{"formula": "CoFeSiTa", "sg": "F-43m, cubic", "xc": "BEEF-vdW", "frequency of the lowest Γ-point optical mode (negative values denote imaginary frequencies) [cm⁻¹]": 194.5}
{"formula": "Ba2Ge2RhRu", "sg": "P-4m2, tetragonal", "xc": "PET-MAD-S 1.6 (machine-learned potential)", "frequency of the lowest Γ-point optical mode (negative values denote imaginary frequencies) [cm⁻¹]": 80.36}
{"formula": "In2N5Sc2Y", "sg": "R-3m, rhombohedral", "case": "(0001) in-plane biaxial strain of -1.5%", "xc": "GGA-PBEsol", "frequency of the lowest Γ-point optical mode (negative values denote imaginary frequencies) [cm⁻¹]": 83.71, "direction-averaged lattice contribution to the thermal conductivity at 300 K [W/(m·K)]": 10.85, "κ_ph(300 K) perpendicular to the c axis [W/(m·K)]": 12.85, "κ_L along the c axis at 300 K [W/(m·K)]": 6.831, "directionally averaged lattice thermal conductivity at 300 K without isotope scattering [W/(m·K)]": 10.86}
{"formula": "Zn2C", "sg": "P63/mmc", "case": "on the lattice of Al2C", "xc": "HSE06", "frequency of the lowest Γ-point optical mode (negative values denote imaginary frequencies) [cm⁻¹]": -27.22}